First-principles data

Crystal & Space group & Case & Functional & Remark & Result \\
\hline
the gas-phase ion-pair formation e⁻ + SiClBr3 → SiClBr2⁺ + Br⁻ + e⁻ & - & - & PBE0-D3(BJ)//ωB97X-D3(BJ) & not checked against measurements & thermodynamic threshold (T = 0 K) 8.23 eV \\
trifluoroacetylacetone (enol) adsorbed on hydroxylated monoclinic ZrO2(-111), with 4.5 bridging OH per nm² & - & intact molecule, surface coverage 0.75 nm^-2 & r2SCAN+rVV10 & not checked against measurements; at best metastable, as a reacted form is lower in r2SCAN+rVV10; a bond of the surface opens & adsorption energy (negative if bound) -1.70 eV \\
SnO2 (P42/mnm) with Ce on 4.17% of the Sn sites (1.1×10²¹ cm⁻³) & - & periodic array of neutral dopants, at the undoped r2SCAN lattice, no spin-orbit coupling & HSE06 on r2SCAN geometries & this method missed its lab check & calculated E$_g$(doped) − E$_g$(undoped), taken between host-like band edges 0.255 eV \\
InGaZnO$_4$ in a low-density amorphous state at 4.75 g/cm³ & - & O atom (bonded to 2 In, 1 Ga and 1 Zn; 3.48 Å from the defect) at an O vacancy (charge 0; the missing O was bonded to 3 In; nearest metals In at 1.9 Å, In at 2.0 Å, In at 3.0 Å, Zn at 3.3 Å and In at 3.6 Å) & DFT-r2SCAN & such values missed their lab check; a learned potential made the glass & ¹⁷O quadrupolar coupling constant C_Q -3.58 MHz; asymmetry parameter of the nuclear quadrupole interaction 0.41 \\
BaSi$_2$ & P6/mmm & r2SCAN-optimized geometry & LAK + Boltzmann transport with a constant mean free path & the same calculation in r2SCAN missed its lab check; the lattice has imaginary phonons at 295 K in one or more functionals; so anisotropic that a polycrystal's value can lie far from the mean & ordinary Hall coefficient R$_0$ at 295 K in a weak field parallel to a (negative for electron-like carriers) -1.02 ×10⁻¹⁰ m³/C; low-field ordinary R$_H$ (295 K, H ∥ c) -1.54 ×10⁻¹⁰ m³/C; ordinary Hall coefficient R$_0$ in the weak-field limit at 295 K, averaged over directions (negative for electron-like carriers) -1.20 ×10⁻¹⁰ m³/C \\
a-GaZnO (Ga:Zn = 1:5) & - & O atom (bonded to 1 Ga and 2 Zn; 3.53 Å from the defect) at interstitial H (charge -1; as H on metal; nearest metals Zn at 1.6 Å, Zn at 1.8 Å, Zn at 2.6 Å, Ga at 2.9 Å and Zn at 3.2 Å) & DFT-r2SCAN & not checked against measurements; a learned potential made the glass; usually not the lowest form at this charge; without the cell's charged background, about 0.2 eV higher per unit of positive charge; with the core hole its sign may differ & ΔE$_B$(O 1s, initial state) with respect to the pristine-film O average -0.75 eV; initial-state ΔBE(O 1s) vs. the same atom without the defect -0.17 eV \\
silicon (100)-(2×1) with a single chlorine on each dimer atom & - & etch step (*Ge)2SiCl2 + HCl(g) → (*Ge)SiCl3 + *GeH (HCl breaking the Si-Ge back bond; once the site has reacted with 1 Cl2; Ge in place of two of the site's Si neighbours), 1.18 nm² slab cell & transition-state theory on HSE06-D3(BJ)//r2SCAN+rVV10 with a CCSD(T) cluster correction & r2SCAN+rVV10 missed its lab check on barriers; a lower path may exist; includes the strain of a crowded layer & log10 of the reaction rate per free site (s⁻¹) from the gas at 1 Torr and 25 °C -32.2; log10 of the reaction rate per free site (s⁻¹) from the gas at 1 Torr and 250 °C -17.3; log10 of the reaction rate per free site (s⁻¹) from the gas at 1 Torr and 600 °C -9.2; log10 of the first-order rate constant in s⁻¹ for reaction of the adsorbed reactant at 25 °C -25.7; log10 of the first-order rate constant in s⁻¹ for reaction of the adsorbed reactant at 250 °C -10.0 \\
single gas-phase pair of neutral Tc and Hf atoms & - & lowest potential curve found, separated-atom asymptote set to zero & scalar-relativistic ωB97M-V & not checked against measurements; lacks spin-orbit coupling, which matters here & pair potential V(r) at r = 1.8 Å -1.151 eV; pair potential V(r) at r = 2 Å -3.004 eV \\
Ru (0001), bare & - & tricarbonyl(trimethylenemethane)ruthenium adsorbed on a full inhibitor layer of 1,2,4-triazole (bound by triazole → C2H3N3*; 3.8 per nm²), in-plane cell area 1.57 nm² & rev-vdW-DF2//r2SCAN+rVV10 & not checked against measurements; the adsorbed precursor has a lower state, perhaps behind a barrier & adsorption energy for molecular (undissociated) adsorption, negative if favorable -0.57 eV \\
a-SiO$_2$ with an OH site density of 4.1 sites/nm² & - & AsH3 adsorbed, supercell area 1.45 nm², p$_{gas}$ = 10 Pa & transition-state theory on rev-vdW-DF2//r2SCAN+rVV10 & not checked against measurements; one patch of a glass that a learned potential made; the slab has a lower form & base-10 logarithm of the equilibrium fractional coverage of the intact adsorbate at 250 °C, without reactions -7.5 \\
amorphous oxide with a metal composition of In:Ga:Zn = 3:1:1 & - & Ga atom (bonded to 4 O at 1.81 to 1.91 Å), non-defective cell, melt-quench realization 3 & LAK on r2SCAN geometries & such values missed their lab check; a learned potential made the glass & gallium-71 quadrupolar coupling C_Q 16.6 MHz \\
ZB Al$_{0.67}$Sc$_{0.33}$N containing silicon dopants on 6.25% of cation sites and compensating cation vacancies at a site fraction of 2.08% & - & σ = 0, single SQS configuration, Al$_{28}$Sc$_{16}$Si$_3$N$_{48}$ & r2SCAN+rVV10 & - & ECN of N 3.6; average bond length of N 1.928 Å \\